When Be2Ge2PSbAs2 [P1, triclinic] (P1 order with 67% unlike pairs) is calculated with HSE06 hybrid DFT (remark: doubtful: it includes the strain energy of another functional's geometry), the total energy with respect to the C2-ordered phase is 0.002 meV atom⁻¹.
When ScVO3 [Pnma] (-0.5% uniaxial strain along [010]) is calculated with DFT (PBEsol), the largest local spin magnetic moment μ_spin is 1.505 μ_B, the ΔE vs. the undeformed cell is 0.150 meV atom⁻¹ and the uniaxial tensile stress (negative in compression) is -0.968 GPa.
When NbMoTi2O8 [C222, orthorhombic] is calculated with MACE-MPA-0 (machine-learned potential), the atomic volume is 13 Å^3/atom.
When B2 MnRh is calculated with WC (remark: doubtful: it includes the strain energy of another functional's geometry), the E_form is -0.1 eV/atom.
When Hf2Te [Cmcm, orthorhombic] (on the lattice of Ti2Te) is calculated with r2SCAN meta-GGA, the calculated band-gap energy is 0.0 eV.
When KBaBi [P-62m, hexagonal] is calculated with HSE06 hybrid DFT, the calculated Eg^dir is 0.753 eV and the directionally averaged hole effective mass (harmonic mean) is 0.255 m_e.
When delafossite CuInO2 [R-3m, rhombohedral] (+3.38% shear strain between [0001] and [11-20]) is calculated with PBEsol+D3, the ΔE vs. the undeformed cell is 0.505 meV atom⁻¹ and the shearing stress is 0.360 GPa.
When C6Al2Cl10N2S4 [P-1, triclinic] is calculated with r²SCAN+rVV10 (remark: doubtful), the me* is 2.00 m_e.
We ran r2SCAN meta-GGA on Au3Ni4In2 [C2/m, monoclinic] (-1% biaxial strain in the (001) plane) and found that its lattice parameter along the a axis is 7.945 Å, its cell length b is 4.062 Å, its lattice constant c is 8.278 Å, its ρ_calc is 13.26 g/cm³, its mean NN distance is 2.636 Å and its shortest In–neighbor distance in the first coordination shell is 2.655 Å.
We ran r²SCAN+rVV10 on SnGe3Se2Te2 [R3m] (-1.5% uniaxial strain along [1-100]) and found that its lattice parameter along the a axis is 4.080 Å, its lattice constant c is 43.00 Å, its ρ_calc is 5.968 g/cm³, its mean NN distance is 2.753 Å, its shortest Ge–neighbor distance in the first coordination shell is 2.656 Å and its maximum distance from Ge to its first-shell neighbors is 3.206 Å.
When ScInS2 [R3m] (at 1 GPa) is calculated with M06-SX, the calculated Eg^dir is 2.391 eV.
When TaGe [Fm-3m, cubic] is calculated with HSE06 hybrid DFT, the bulk modulus K is 169 GPa.
We ran HSE06 hybrid DFT on LaPS [Pnma] (-1.5% uniaxial strain along [100]) and found that its atomic volume is 23 Å^3/atom.
We ran r2SCAN meta-GGA on Zr4Cr2IrRh [P4/mmm] (on the lattice of Nb4Cr2IrRh) and found that its N(E) within ~0.2 eV of EF is 0.505 states/eV per atom, its spin polarisation in the vicinity of the Fermi level is -58.06 % and its largest local spin magnetic moment μ_spin is 1.621 μ_B.
When Sn5Si10C [P3m1, trigonal] is calculated with vdW-DF2 (remark: doubtful: it includes the strain energy of another functional's geometry), the E_form is 0.3 eV/atom.
When Ru5Ni3 [Im-3m, cubic] is calculated with PET-OMat-S (machine-learned potential), the E_form is 0.4 eV/atom.